First-principles data

* a free-standing (101) film of 8 cation layers cut from polar orthorhombic (Pca21) Hf0.5Zr0.5O2, polar axis c, Hf and Zr in alternate planes, at -3% biaxial strain, bare, faces named by its polarization as cut: one-shot HSE06 on r2SCAN+rVV10 orbitals and geometries (remark: not checked against measurements; the film left that phase as it relaxed, and what it became depends on the search) slab excess energy over the equally strained bulk, divided by the combined area of both faces 1.626 J/m2, energy relative to the unstrained bulk monoclinic (P21/c) phase 583.8 meV per cation
* NbO in Pm-3m, r2SCAN structure: r2SCAN with spin–orbit coupling ballistic conductance per unit area across the (001) plane 0.682 ×10¹⁵ S/m², ballistic conductance per unit area across the (110) plane 0.664 ×10¹⁵ S/m², ballistic conductance per unit area across the (111) plane 0.647 ×10¹⁵ S/m²
* Al vacancy on Al-terminated L12 Al3Zr(110), ideal cut, lowest-energy termination: RPBE + transition-state theory with r2SCAN vibrations (remark: the same calculation in r2SCAN missed its lab check on pure metals' adatoms) log10 D_defect (cm²/s) at 300 °C, ⊥ [001] -10.3, log10 [δ_sD_s (cm³/s)] across [001], 100 °C, stoichiometric compound -26.6, log10 [δ_sD_s (cm³/s)] across [001], 300 °C, stoichiometric compound -20.9, log10 [δ_sD_s (cm³/s)] across [001], 400 °C, stoichiometric compound -19.3
* gaseous CH3NC(CH3)CHC(CH3)N: ωB97M-V//ωB97X-D3(BJ) (remark: not checked against measurements) first adiabatic ionization energy (cation relaxes to a rearranged structure) 5.41 eV
* the reactant complex of the gas-phase ligand exchange Ir(CH2CHCHCH2)Cp + AlH3 → IrH(CH2CHCHCH2) + AlH2Cp, singlet: r2SCAN-D4//ωB97X-D3(BJ) (remark: not checked against measurements) ΔH_298 with respect to the isolated reactants -85.4 kJ/mol
* Si(100)-(2×1), with one Cl on each dimer atom, reaction SiH4 → SiH3* + H* (opening one of the surface's Si-Si bonds), 1.18 nm² cell: rev-vdW-DF2//r2SCAN+rVV10 (remark: r2SCAN+rVV10 missed its lab check on barriers) reaction barrier from the adsorbed state 2.16 eV, apparent barrier (transition state vs. separated reactants) 2.03 eV
* zincblende SiC, Si_C center, in its lowest form at each charge: DD-r2SCAN (remark: not checked against measurements) lowest principal value of the elastic dipole tensor for q = +1, EF = E_VBM (positive = expansive) 15.5 eV, median eigenvalue of Pij for q = +1 and EF = Ev (positive = lattice expansion) 24.5 eV, highest elastic dipole principal value for the defect with charge +1, Fermi level at the top of the valence band (expansion positive) 24.5 eV
* bare (0001) β-Si3N4, surface Si atom (bonded to 4 N, and to Zn of the adsorbate; 1.8 Å below the adsorbate-free surface's top heavy atom) beside reacted ZnEt2 (split into C2H5Zn (on N and Si) and C2H5 (on Si)), coverage 0.67 per nm²: HSE06 ΔSCF on r2SCAN+rVV10 geometries (remark: its lab check passed, but had no case like this; the surface is metastable, as it has a lower form; other products may be lower) silicon 2p3/2 ionisation energy referred to the adsorbate-free surface's vacuum level after calibration against a single measured line 107.01 eV, EB(Si 2p3/2) − EB(substrate Si 2p3/2) 0.20 eV
* an O vacancy near the interface of HfO2/SiO2 on Si(110), 1.5 Å into the amorphous HfO2 from interface 2, the first interface of SiO2 with HfO2, at a site bonded to 3 Hf: hybrid DFT (HSE06) (remark: one site in one model; this method missed its lab check) vertical trap level ET − EV(Si) for charge +1 → 0 1.70 eV, E(q = 0, geometry of q = +1) − E(q = 0, relaxed geometry) 0.90 eV, configuration-coordinate difference ΔQ between the +1 and 0 charge states 4.3 amu^½ Å
* gaseous bis(ethylcyclopentadienyl)ruthenium (Ru(EtCp)2), C atom (bonded to 2 H and 2 C; one of 2 alike), isolated molecule: r2SCAN ΔSCF on r2SCAN+rVV10 geometries (remark: its lab check passed, but lacked some of these elements) vacuum-referenced C 1s core-level binding energy calibrated against one experimental peak 290.43 eV, C 1s XPS peak shift in binding energy, referenced to C with 4 bonded H neighbours in CH4 vapour -0.41 eV, C 1s XPS shift due to initial-state effects, relative to C with 4 bonded H neighbors in CH4 vapor 0.66 eV, screening contribution to the C 1s binding energy shift with respect to C bound to 4 H atoms in gaseous CH4 -1.07 eV
* YAuIn in P-62m, hexagonal, r2SCAN structure: r2SCAN with spin–orbit coupling + Boltzmann transport with a constant mean free path (remark: not checked against measurements) orbital magnetoresistance with the field perpendicular to the current (three-axis average, field × mean free path = 100 T nm) 1.1 %, orbital magnetoresistance with the field perpendicular to the current (three-axis average, field × mean free path = 1000 T nm) 34 %, orbital contribution to the longitudinal magnetoresistance at Bλ = 100 T nm, averaged over x, y and z 0.42 %, orbital contribution to the longitudinal magnetoresistance at Bλ = 1000 T nm, averaged over x, y and z 12 %
* Cu(Al) Σ11 (332)/[1-10] symmetric tilt grain boundary, fcc Cu host with Al at the boundary, one solute atom per 1.20 nm²: RPBE (remark: only its sign in r2SCAN was checked against measurements) solute-induced change in the work of separation per solute atom in the Rice-Wang model, solute staying where cleavage leaves it (negative = embrittling) 0.06 eV